DFT results

Q: What does HSE06 give for interstitial Ti in B4C [Cm]?
A: The d_min(Ti–B), q = -2 is 2.01 Å.

Q: What does r2SCAN ΔSCF on r2SCAN+rVV10 geometries give for a C atom (bonded to 3 H and Si; one of 2 alike) of intact adsorbed SiMe2(NMe2)2 on hydroxylated m-ZrO2(-111) slab with 4.5 bridge-bonded OH per nm² of surface (coverage 0.75 per nm²) (remark: not checked against measurements; a bond of the surface opens)?
A: The ΔBE(C 1s) relative to C bonded to 3 H and 1 Si in Me2Si(NMe2)2(g) is -0.01 eV, the C 1s BE shift (initial-state only, vs. C bound to 3 H and Si in (Me2N)2SiMe2 gas) is 0.91 eV and the C 1s ΔE_B, final-state part (ref. C bonded to 3 H and 1 Si in SiMe2(NMe2)2 gas) is -0.92 eV.

Q: What does r2SCAN give for a Zn atom (bonded to 4 O at 1.93 to 2.04 Å) (the higher in coupling of 2 such) in amorphous GaZnO_x (Ga/Zn = 1/5) (defect-free, quenched sample 2) (remark: such values missed their lab check; a learned potential made the glass)?
A: The ⁶⁷Zn quadrupole coupling C_Q (eQV_zz/h) is 22.6 MHz and the EFG tensor asymmetry is 0.55.

Q: What does r2SCAN with semicore states give for an O atom (bonded to 1 In, 1 Ga and 1 Zn at 1.82 to 2.13 Å) in amorphous In-Ga-Zn oxide (In:Ga:Zn = 3:2:1) (defect-free, quenched sample 2) (remark: such values missed their lab check; a learned potential made the glass)?
A: The ¹⁷O quadrupolar coupling constant C_Q is 5.22 MHz.

Task: estimate the r2SCAN molecular dynamics result for the recoil ejection of Si(OH) from the surface of α-cristobalite SiO2(101) with 4.9 single silanols per nm² (kick along the outward normal to the group Si(OH) as a whole, which has 3 Si-O bonds to the surface and whose Si lies 1.59 Å below the highest atom, 1.63 nm² cell at 0 K, one trajectory after a recoil of 25.19 eV).
Answer: restoring force on the Si(OH) group at t = 5.23 fs 9.80 eV/Å, restoring force on the Si(OH) group at t = 10.66 fs 12.16 eV/Å, restoring force on the Si(OH) group at t = 17.54 fs 8.13 eV/Å, restoring force on the Si(OH) group at t = 25.41 fs 5.85 eV/Å, restoring force on the Si(OH) group at t = 34.8 fs 2.88 eV/Å and restoring force on the Si(OH) group at t = 45.87 fs 2.28 eV/Å

Task: estimate the HSE06 on r2SCAN+rVV10 geometries result for non-polar orthorhombic (Pbcn) ZrO2 with Mo on 12.5% of the cation sites and compensating vacancies on 6.25% of the cation sites (stress-free, one quasi-random Zr26Mo4O64 cell) (remark: not checked against measurements).
Answer: E − E_Pca2_1 6.0 meV per formula unit

Q: What does LAK on r2SCAN geometries give for an O atom (bonded to 1 In and 2 Zn; 3.07 Å from the defect) at an O vacancy holding two H (charge +2; as one H on metal and a hydroxyl; the missing O was bonded to 4 In; nearest metals In at 2.0 Å, In at 2.2 Å, In at 2.3 Å, In at 2.5 Å and Ga at 3.5 Å) in a-InGaZnO (In:Ga:Zn = 3:1:2) (remark: such values missed their lab check; a learned potential made the glass; includes a lasting rearrangement of the glass)?
A: The ¹⁷O quadrupolar coupling constant C_Q is 4.15 MHz.

Q: What does r2SCAN+rVV10 give for a single Rh_ad on clean NiSi(010) (standard Pnma setting, b shorter than a and c) (remark: this method missed its lab check on barriers; the thin slab distorts; the surface is metastable, as it has a lower form)?
A: The hopping diffusion barrier along the second easiest direction is 3.013 eV.

Task: estimate the r2SCAN+rVV10 result for the band of the scissor of NH2 bonded to Mo and Si (one mode per cell) at the reacting site after the step Mo(CO)6 → Mo(CO)5* + CO on β-Si3N4(0001) covered with NH2 (6.0 nm⁻²) and NH (6.0 nm⁻²) (1.5 nm² cell) (remark: not checked against measurements; the product may have lower forms).
Answer: I_IR per cell (E ⊥ surface) 0.9 km/mol

Task: estimate the harmonic transition-state theory on RPBE//rev-vdW-DF2 result for Rh(211): C2H6* → 2 CH3* (remark: the reactant is unbound in this method, so this means little).
Answer: log10(k_1/s⁻¹), forward step, T = 200 °C -4.5, log10(k_1/s⁻¹), forward step, T = 300 °C -1.6 and log10(k_1/s⁻¹), forward step, T = 400 °C 0.5

Task: estimate the ωB97M-V//r2SCAN+rVV10 result for the reaction BuSH → SBu* + H* (by S-H scission; BuSH = butanethiol) on a-InGaZnO4 with a surface OH coverage of 6.9 per nm² (1.16 nm² cell) (remark: r2SCAN+rVV10 missed its lab check on barriers; a lower path may exist; one patch of a glass that a learned potential made; the slab has a lower form).
Answer: reaction barrier from the adsorbed state 0.62 eV and ΔE‡ relative to the separated reactants -0.33 eV

Task: estimate the HSE06 result for Au on Hf's site in monoclinic HfO2 [P21/c] (charge -2, spin 1/2, about C1 symmetry, nucleus: Hf with 7 O at 2.05 to 2.29 Å, 3.04 Å from the atom with the most spin) (remark: hardly checked against measurements for such a metal; the isotropic part lacks core polarization).
Answer: ¹⁷⁷Hf HFC principal value A_ii (lowest in magnitude) -4.87 MHz, hafnium-177 hyperfine interaction tensor eigenvalue with the middle absolute value -5.27 MHz and principal component of A(¹⁷⁷Hf) with the largest absolute value -5.79 MHz

Q: What does RPBE give for NH adsorbed on TiN(111), with a full layer of NH in the places of the next N (coverage 1.08 per nm², intact) (remark: not checked against measurements; an idealized termination; a bond of the surface opens)?
A: The binding energy to the surface (negative if bound) is -2.78 eV.

Task: estimate the r2SCAN result for Ti-vacancy-assisted migration of Ti-site Ag in Ti2CN [I41/amd, tetragonal] (an ordered alloy) (remark: not checked against measurements; activation energies built on it missed their lab check).
Answer: in-plane migration barrier, (001) plane 4.60 eV, upper bound on the migration barrier for three-dimensional diffusion 4.65 eV and peak energy of the highest impurity–vacancy exchange step, measured from the most strongly bound impurity–vacancy pair 3.51 eV

Q: What does HSE06 on r2SCAN geometries give for antimony on a nitrogen site at an I2-type (0001) stacking fault in GaN [P63mc, hexagonal] (charge 0) (remark: not checked against measurements)?
A: The segregation energy at the site closest to the fault plane (negative = bound) is -0.166 eV.

Q: What does harmonic transition-state theory on rev-vdW-DF2 give for SiH2OCH(CH2N(CH3)2)(CH3)* → dmap* + SiH2* on Si-terminated NiSi2(111) (dmap: 1-dimethylamino-2-propoxide) (remark: this method missed its lab check on barriers)?
A: The log10(k_1/s⁻¹), forward step, T = 200 °C is 5.7, the log10(k_1/s⁻¹), forward step, T = 300 °C is 7.1, the log10(k_1/s⁻¹), forward step, T = 400 °C is 8.1 and the common logarithm of the rate constant of the back reaction in s⁻¹ per site, at 300 °C and unit coverages is 6.6.

Task: estimate the r2SCAN result for the V_O+H complex in a-InZnO with In:Zn = 1:5 (charge +1, with H bonded to Zn at 1.74 Å, In at 2.00 Å, and 2.67 Å from the nearest O) (remark: a learned potential made the glass; this method's wavenumbers just missed their lab check).
Answer: highest H vibrational frequency in the harmonic approximation 1309 1/cm and net Bader charge of H -0.46 e

Q: What does B2GP-PLYP-D3(BJ)//ωB97X-D3(BJ) give for the gas-phase dissociative ionization e⁻ + PH(iPr) → P(iPr)⁺ (rearranged) + H + 2 e⁻ (remark: not checked against measurements)?
A: The thermochemical threshold at 0 K is 11.12 eV.

Q: What does PBEsol give for ScRhSi [Pnma, orthorhombic] (r2SCAN structure, axes b < a < c)?
A: The specific Sharvin conductance, (001) plane is 0.262 ×10¹⁵ S/m², the specific Sharvin conductance, (100) plane is 0.244 ×10¹⁵ S/m², the specific Sharvin conductance, (010) plane is 0.363 ×10¹⁵ S/m², the specific Sharvin conductance, (110) plane is 0.339 ×10¹⁵ S/m², the specific Sharvin conductance, (101) plane is 0.278 ×10¹⁵ S/m² and the specific Sharvin conductance, (011) plane is 0.356 ×10¹⁵ S/m².

Q: What does scalar-relativistic r2SCAN give for an isolated neutral C–Mn atom pair (lowest electronic state found, spin-unrestricted)?
A: The ⟨S²⟩ at 0.35 Å is 0.75, the ⟨S²⟩ at 0.4 Å is 0.75, the ⟨S²⟩ at 0.45 Å is 0.75, the ⟨S²⟩ at 0.5 Å is 0.75, the ⟨S²⟩ at 0.6 Å is 0.75 and the ⟨S²⟩ at 0.7 Å is 3.75.

Task: estimate the LAK + Boltzmann transport with a constant mean free path result for CuNbTe2 [P21/m, monoclinic] (r2SCAN structure, axes b < a < c) (remark: the same calculation in r2SCAN missed its lab check; so anisotropic that a polycrystal's value can lie far from the mean).
Answer: Hall carrier concentration n_H at 295 K (from the magnitude of the mean R_H) 2.40 ×10²² cm⁻³ and Hall mobility per nanometre of carrier mean free path (T = 295 K) 0.620 cm²/(V s)

Task: estimate the ωB97M-V//ωB97X-D3(BJ) result for the gas-phase dissociative electron attachment e⁻ + SiMe2Cl → SiMeCl + CH3⁻ (remark: not checked against measurements).
Answer: thermochemical threshold at 0 K 2.23 eV

Task: estimate the r2SCAN+rVV10 with PBEsol's Born charges and ε∞ result for Sc/Ta co-substituted anatase TiO2 with 1 Sc and 1 Ta on the Ti sublattice per 16 f.u. (lowest arrangement found, stress-free, space group Pmm2, the ideal anatase cell's axes a ≤ b, single domain at 0 K and fixed strain) (remark: this method missed its lab check).
Answer: differential permittivity along a averaged over fields from −1 to +1 MV/cm 64.8, dielectric polarisation induced along a by a 1 MV cm⁻¹ field 5.65 μC/cm² and a-axis stored energy density U at 1 MV/cm 2.69 J/cm³

Task: estimate the r2SCAN+rVV10 result for one CO2 molecule in organosilicate glass (SiCOH) with CH2 as a quarter of its bridges (modelled as Si32C16O48H32) (at one cell's bottleneck, in a ring of 9 Si, 1 C and 8 O atoms, centred 2.24 Å from the nearest atom of the undisturbed glass, closest contact O to H 2.08 Å, at the transition state) (remark: the glass is a bond-switching model; a lower path may be missing).
Answer: net AIM charge on the molecule -0.03 e, internuclear distance of the longest bond in the molecule 1.168 Å, Δr_max of the host atoms 1.50 Å and strain energy of the glass network 0.70 eV